BiICl2 in P-1, #2
functional: r²SCAN
density-of-states mass of the electrons: 1.42 mₑ
electron mass in the lightest direction: 0.62 mₑ
electron mass in the heaviest direction: 8.09 mₑ
electrons' distance to the next band at their edge: 0.44 eV
density-of-states mass of the holes: 2.89 mₑ
hole mass in the lightest direction: 1.07 mₑ

YInF6 in P2_1/m, #11
functional: r2SCAN+rVV10
density-of-states mass of the electrons: 0.59 mₑ
electron mass in the lightest direction: 0.54 mₑ
electron mass in the heaviest direction: 0.69 mₑ
electrons' distance to the next band at their edge: 1.92 eV
density-of-states mass of the holes: 8.10 mₑ
hole mass in the lightest direction: 2.16 mₑ

InSnF3 in P-3, #147
functional: r²SCAN
density-of-states mass of the electrons: 1.49 mₑ
electron mass in the lightest direction: 0.92 mₑ
electron mass in the heaviest direction: 1.05 mₑ
electrons' distance to the next band at their edge: 0.83 eV
density-of-states mass of the holes: 5.44 mₑ
hole mass in the lightest direction: 2.12 mₑ

hexagonal InGaO3
functional: r2SCAN+rVV10
density-of-states mass of the electrons: 0.23 mₑ
electron mass in the lightest direction: 0.22 mₑ
electron mass in the heaviest direction: 0.23 mₑ
electrons' distance to the next band at their edge: 2.38 eV
density-of-states mass of the holes: 7.75 mₑ
hole mass in the lightest direction: 1.50 mₑ